According to r²SCAN+U, GaV2O4 in No. 141 has a reflectance (450 nm) of 15 %, a reflectance (550 nm) of 13 %, a reflectance (633 nm) of 12 % and a reflectance (650 nm) of 11 %.
At the r²SCAN+rVV10 level, BaYTe2 in No. 166 shows a reflectance (450 nm) of 21 %, a reflectance (550 nm) of 11 %, a reflectance (633 nm) of 7 % and a reflectance (650 nm) of 7 %.
At the r²SCAN+rVV10 level, Sr2Sb2Te in No. 139 shows a reflectance (450 nm) of 19 %, a reflectance (550 nm) of 43 %, a reflectance (633 nm) of 63 % and a reflectance (650 nm) of 64 %.
According to r²SCAN+rVV10, La5GeTe4 in No. 87 has a reflectance (450 nm) of 25 %, a reflectance (550 nm) of 25 %, a reflectance (633 nm) of 27 % and a reflectance (650 nm) of 27 %.
At the r²SCAN level, α-lead(IV) oxide shows a reflectance (450 nm) of 21 %, a reflectance (550 nm) of 21 %, a reflectance (633 nm) of 21 % and a reflectance (650 nm) of 21 %.
At the r²SCAN level, Ni2Ru4Pt3 in No. 12 shows a reflectance (450 nm) of 76 %, a reflectance (550 nm) of 77 %, a reflectance (633 nm) of 78 % and a reflectance (650 nm) of 79 %.
According to r²SCAN, Hf3Zr3GeSb2 in No. 189 has a reflectance (450 nm) of 41 %, a reflectance (550 nm) of 64 %, a reflectance (633 nm) of 60 % and a reflectance (650 nm) of 61 %.
According to r²SCAN, YNiCu3 in No. 63 has a reflectance (450 nm) of 53 %, a reflectance (550 nm) of 55 %, a reflectance (633 nm) of 58 % and a reflectance (650 nm) of 59 %.
At the r²SCAN level, Ti2Mn3Al in No. 123 shows a reflectance (450 nm) of 45 %, a reflectance (550 nm) of 45 %, a reflectance (633 nm) of 49 % and a reflectance (650 nm) of 50 %.
At the r²SCAN level, Sc3NiGa3 in C2/m shows a reflectance (450 nm) of 44 %, a reflectance (550 nm) of 50 %, a reflectance (633 nm) of 50 % and a reflectance (650 nm) of 51 %.
According to r²SCAN, pentlandite-type Co8PdS8 has a reflectance (450 nm) of 64 %, a reflectance (550 nm) of 61 %, a reflectance (633 nm) of 55 % and a reflectance (650 nm) of 55 %.
At the r²SCAN+rVV10 level, Ba2RhBiN in No. 123 shows a reflectance (450 nm) of 37 %, a reflectance (550 nm) of 46 %, a reflectance (633 nm) of 46 % and a reflectance (650 nm) of 46 %.
At the r²SCAN level, TiMoCr4 in No. 216 shows a reflectance (450 nm) of 60 %, a reflectance (550 nm) of 66 %, a reflectance (633 nm) of 67 % and a reflectance (650 nm) of 66 %.
At the r²SCAN level, ScNi3Si2 in P6/mmm shows a reflectance (450 nm) of 43 %, a reflectance (550 nm) of 43 %, a reflectance (633 nm) of 44 % and a reflectance (650 nm) of 45 %.
According to r²SCAN, MgPd2Al9 in No. 141 has a reflectance (450 nm) of 71 %, a reflectance (550 nm) of 73 %, a reflectance (633 nm) of 73 % and a reflectance (650 nm) of 73 %.
According to r²SCAN, Y3ThRu4 in No. 166 has a reflectance (450 nm) of 43 %, a reflectance (550 nm) of 45 %, a reflectance (633 nm) of 51 % and a reflectance (650 nm) of 51 %.